With r2SCAN+SOC, we obtain for indium on the palladium site (In_Pd) (next to 10 Pd and 4 Te) in cubic Pd13Te3 (No. 227) (1 in every 26 substituted) a N(E) within ~0.4 eV of E_F of 0.560 states/eV per atom.